The (010) surface of Ba2ZnAs2 (space group Ibam) was studied in r2SCAN+rVV10, where its valence band maximum below the vacuum level equals 2.77 eV.
Within r²SCAN, the NbSmNaKO5(001) surface (space group P4/nmm) (remark: 4f levels left out) is found to have a valence band maximum below the vacuum level of 4.20 eV.
Within r2SCAN+rVV10, the olivine-type SnMg2Se4(100) surface is found to have a valence band maximum below the vacuum level of 6.48 eV.
The (111) surface of Ba3Ga2N4 (space group Pnna) was studied in r²SCAN, where its valence band maximum below the vacuum level equals 2.01 eV.
Within r2SCAN+rVV10, the (01-12) surface of Mg3SeS2 (space group P-3m1) is found to have a valence band maximum below the vacuum level of 5.21 eV.
Within r²SCAN, the (0001) surface of ilmenite-type ZnTiO3 (space group R-3) is found to have a valence band maximum below the vacuum level of 6.59 eV.
Within r2SCAN+rVV10, the Pb2Na2S3(0001) surface (space group R-3m) is found to have a valence band maximum below the vacuum level of 3.13 eV.
the Ru2Gd5O12(11-2) surface (space group C2/m) was studied in r²SCAN, where its valence band maximum below the vacuum level equals 5.09 eV.
the PtBa2Te(110) surface (space group Fm-3m) was studied in r²SCAN, where its valence band maximum below the vacuum level equals 3.71 eV.
Measurements on GaAs (F-43m) find an ionisation energy of 5.29 eV ((100) face, c(4x4) reconstructed surface). the SC16 gallium monoarsenide(100) surface (space group Pa-3) was studied in r2SCAN+rVV10, where its valence band maximum below the vacuum level equals 4.96 eV.
The (001) surface of MnB2O4 (space group Pbcn) was studied in r2SCAN+U, where its valence band maximum below the vacuum level equals 5.59 eV.
the InZnKSe3(130) surface (space group Cmcm) was studied in r²SCAN, where its valence band maximum below the vacuum level equals 5.35 eV.
Within r2SCAN+rVV10, the MgRb4Br6(11-20) surface (space group R-3c) is found to have a valence band maximum below the vacuum level of 5.86 eV.
Within r2SCAN+rVV10, the (110) surface of P4O7 (space group P21/c) is found to have a valence band maximum below the vacuum level of 6.88 eV.
Within r²SCAN, the 3R-copper aluminum dioxide(01-12) surface is found to have a valence band maximum below the vacuum level of 4.76 eV.
Within r²SCAN, the (101) surface of ZrGe2O6 (space group P42/mnm) is found to have a valence band maximum below the vacuum level of 7.82 eV.
the potassium orthomolybdate(20-1) surface (space group C2/m) was studied in r²SCAN, where its valence band maximum below the vacuum level equals 5.13 eV.
Within r²SCAN, a (100)-oriented surface of larnite (calcium orthosilicate) is found to have a valence band maximum below the vacuum level of 6.10 eV.
the Tm2BaTe4(100) surface (space group Pnma) was studied in r²SCAN (remark: 4f levels left out), where its valence band maximum below the vacuum level equals 4.47 eV.
Within r²SCAN, the ReZr5Ba24O36(11-20) surface (space group P-3) is found to have a valence band maximum below the vacuum level of 1.62 eV.
Within r²SCAN, the SnTiO4(100) surface (space group Cmmm) is found to have a valence band maximum below the vacuum level of 7.45 eV.
the rhombohedral lanthanum gallium oxide(10-14) surface (space group R-3c) was studied in r²SCAN, where its valence band maximum below the vacuum level equals 6.43 eV.
the BiErO3(001) surface (space group Ibca) was studied in r²SCAN (remark: 4f levels left out), where its valence band maximum below the vacuum level equals 3.90 eV.
The (110) surface of ZnCN2 (space group I-42d) was studied in r2SCAN+rVV10, where its valence band maximum below the vacuum level equals 6.28 eV.